Crystal; System; Functional; Wiberg bond index (WBI) for the Ga-As bond to the departing group; IAO charge on the central Ga atom [e]; q_IAO(leaving As) [e]
the second transition state in the aqueous cleavage of the Ga-As bond of Ga(OH)2(H2O)-AsH2 (a cluster model of GaAs) by water; "no further explicit waters, etchant at 1 mol/L, hydrolysis; at this point: Ga-As breaks"; ωB97M-V/SMD//B3LYP-D4; 0.34; 1.25; 0.25